Simulation summary

With AM05, we obtain for ZrTiV2N2 (space group Pm) a mean density of states in a window of roughly ±0.2 eV centred on EF of 0.561 states/eV per atom. Calculations on Nb5Hf (space group C2/m) (-1.5% uniaxial strain along [100], other dimensions held) with DFT (PBEsol) yield a mean density of states in a window of roughly ±0.2 eV centred on EF of 1.511 states/eV per atom, an energy relative to the unstrained structure of 2.615 meV/atom and a uniaxial stress (tension positive) of -3.256 GPa. Calculations on LaY2In3 (space group P4/mmm) with vdW-DF3-opt1 yield a mean density of states in a window of roughly ±0.2 eV centred on EF of 0.550 states/eV per atom, a G_VRH of 24.60 GPa, an isotropic Young's modulus in the Voigt–Reuss–Hill (VRH) scheme of 65.07 GPa, a single-crystal elastic constant C11 of 71.56 GPa, a single-crystal elastic constant C12 of 55.88 GPa and a single-crystal elastic constant C13 of 54.28 GPa. Calculations on NbAu3 (space group P4/mmm) with HSE06 hybrid DFT yield a mean density of states in a window of roughly ±0.2 eV centred on EF of 0.458 states/eV per atom, an average band velocity magnitude at EF of 7.340 10⁵ m/s, a G_VRH of 45.91 GPa, an isotropic Young's modulus in the Voigt–Reuss–Hill (VRH) scheme of 126.0 GPa, a single-crystal elastic constant C11 of 224.3 GPa and a single-crystal elastic constant C12 of 125.5 GPa. Calculations on Ir2CuZn5 (space group I4/mmm) with DFT (PBEsol) (remark: doubtful: the average over energy may be far from the value at the Fermi level itself, and can even change the other way) yield a mean density of states in a window of roughly ±0.2 eV centred on EF of 0.374 states/eV per atom. Calculations on B20 PtAl (space group P213) ((111) in-plane biaxial strain of +1.6%, no out-of-plane cell relaxation) with PBEsol+SOC yield a mean density of states in a window of roughly ±0.2 eV centred on EF of 0.219 states/eV per atom. Calculations on D0a TiCu3 (-1.5% strain along [100], no Poisson relaxation) with DFT-LDA yield a mean density of states in a window of roughly ±0.2 eV centred on EF of 0.658 states/eV per atom. Calculations on ZnRh2NiC (space group P4/mmm) with r2SCAN meta-GGA yield a mean density of states in a window of roughly ±0.2 eV centred on EF of 0.205 states/eV per atom. Calculations on ZrRu4Al3 (space group P4/mmm) with DFT-LDA yield a mean density of states in a window of roughly ±0.2 eV centred on EF of 0.717 states/eV per atom. Calculations on Sc3TiAu4 (space group P4/mmm) with r2SCAN meta-GGA yield a mean density of states in a window of roughly ±0.2 eV centred on EF of 0.665 states/eV per atom, a spin polarization near EF of 7.06 % and a largest on-site spin moment of 1.059 Bohr magnetons. Calculations on YMg2Si2 (space group C2/m) with HSE03 yield a mean density of states in a window of roughly ±0.2 eV centred on EF of 0.356 states/eV per atom. Calculations on CaAgCu (space group P4/nmm) with r2SCAN meta-GGA yield a mean density of states in a window of roughly ±0.2 eV centred on EF of 0.407 states/eV per atom, a directionally averaged bare plasma frequency of 4.351 eV, an intraband plasma frequency ωp (E ∥ ab) of 4.965 eV, a c-axis Drude plasma frequency of 2.737 eV, an orientation-averaged ρλ product of 18.94 10⁻¹⁶ Ω m² and an ab-plane ρ × λ of 15.00 10⁻¹⁶ Ω m². Calculations on Nb2Mo3Al (space group R-3m) with HSE06 hybrid DFT yield a mean density of states in a window of roughly ±0.2 eV centred on EF of 0.342 states/eV per atom. Calculations on Pt5Pd (space group Cmmm) (+1.5% shear, axes [001] and [100]) with MS0 yield a mean density of states in a window of roughly ±0.2 eV centred on EF of 1.633 states/eV per atom, an energy relative to the unstrained structure of 0.700 meV/atom and a shearing stress of 1.090 GPa. Calculations on CuAlTe2 (space group R3m) (+4.5% uniaxial strain along [1-100], other dimensions held) with r2SCAN meta-GGA yield a mean density of states in a window of roughly ±0.2 eV centred on EF of 0.073 states/eV per atom, an energy relative to the unstrained structure of 15.02 meV/atom and a uniaxial stress (tension positive) of 3.756 GPa. With rSCAN, we obtain for SrYAu2Cu2 (space group P-3m1) a mean density of states in a window of roughly ±0.2 eV centred on EF of 0.571 states/eV per atom. Calculations on Ca4Cu3AuGa2 (space group Cm) (-1% biaxial strain in the (001) plane) with rev-vdW-DF2 yield a mean density of states in a window of roughly ±0.2 eV centred on EF of 0.516 states/eV per atom. With vdW-DF3-opt1, we obtain for Sn3Ge4C (space group P3m1) (uniaxial [0001] strain of +2%) (remark: doubtful) a mean density of states in a window of roughly ±0.2 eV centred on EF of 0.153 states/eV per atom. Calculations on Ti3Zn (space group I4/mmm) with HSE06 hybrid DFT yield a mean density of states in a window of roughly ±0.2 eV centred on EF of 0.670 states/eV per atom and an average band velocity magnitude at EF of 2.594 10⁵ m/s. With BEEF-vdW, we obtain for YMnIr2Al (space group I-4m2) (remark: not the ground state) a mean density of states in a window of roughly ±0.2 eV centred on EF of 0.603 states/eV per atom, a spin polarization near EF of -0.76 % and a largest on-site spin moment of 3.320 Bohr magnetons. With DFT-LDA, we obtain for Ni2In (space group Fd-3m) a mean density of states in a window of roughly ±0.2 eV centred on EF of 1.208 states/eV per atom, a G_VRH of 33.85 GPa, an isotropic Young's modulus in the Voigt–Reuss–Hill (VRH) scheme of 95.40 GPa, a single-crystal elastic constant C11 of 215.7 GPa, a single-crystal elastic constant C12 of 154.2 GPa and a single-crystal elastic constant C44 of 36.11 GPa. Calculations on BaCuInSn (space group R3m) (fixed BaPdInSn cell) with AM05 yield a mean density of states in a window of roughly ±0.2 eV centred on EF of 0.514 states/eV per atom and an average band velocity magnitude at EF of 3.961 10⁵ m/s. With rev-vdW-DF2, we obtain for Ga5N3P2 (space group R3m) a mean density of states in a window of roughly ±0.2 eV centred on EF of 0.049 states/eV per atom. With HSE06 hybrid DFT, we obtain for HfCu3 (space group Pm-3m) (fixed VCu3 cell) a mean density of states in a window of roughly ±0.2 eV centred on EF of 0.715 states/eV per atom and an average band velocity magnitude at EF of 4.229 10⁵ m/s. With DFT-LDA, we obtain for Y2Ru2Zn (space group Immm) a mean density of states in a window of roughly ±0.2 eV centred on EF of 0.816 states/eV per atom. With r2SCAN+SOC, we obtain for HfZrNbTe6 (space group P3m1) a mean density of states in a window of roughly ±0.2 eV centred on EF of 0.431 states/eV per atom. Calculations on SrHgCu2As2 (space group P-3m1) with r2SCAN+SOC yield a mean density of states in a window of roughly ±0.2 eV centred on EF of 0.246 states/eV per atom. With DFT (PBEsol), we obtain for Co2AlGe2 (space group P-3m1) (-1% equibiaxial strain in (0001)) a mean density of states in a window of roughly ±0.2 eV centred on EF of 0.365 states/eV per atom, an energy relative to the unstrained structure of 2.285 meV/atom and an average of the two in-plane principal stresses (tension taken as positive) of -2.779 GPa. Calculations on Cu6SnSb (space group Fm-3m) (fixed Rh6SnSb cell) with TPSS yield a mean density of states in a window of roughly ±0.2 eV centred on EF of 0.291 states/eV per atom. With DFT (PBEsol), we obtain for CaYSb (space group P4/nmm) a mean density of states in a window of roughly ±0.2 eV centred on EF of 1.066 states/eV per atom, a G_VRH of 30.32 GPa, an isotropic Young's modulus in the Voigt–Reuss–Hill (VRH) scheme of 75.04 GPa, a single-crystal elastic constant C11 of 80.95 GPa, a single-crystal elastic constant C12 of 26.62 GPa and a single-crystal elastic constant C13 of 27.64 GPa. With DFT (PBEsol), we obtain for IrRhZnGa (space group F-43m) (+1.5% equibiaxial strain in (110)) a mean density of states in a window of roughly ±0.2 eV centred on EF of 0.255 states/eV per atom, an average band velocity magnitude at EF of 8.779 10⁵ m/s, an energy relative to the unstrained structure of 6.997 meV/atom and an average of the two in-plane principal stresses (tension taken as positive) of 5.407 GPa. Calculations on MgPtPd2 (space group P4/mmm) (-2% equibiaxial strain in (001)) with r2SCAN meta-GGA yield a mean density of states in a window of roughly ±0.2 eV centred on EF of 0.940 states/eV per atom, an average band velocity magnitude at EF of 3.960 10⁵ m/s and an average of the two in-plane principal stresses (tension taken as positive) of -2.958 GPa.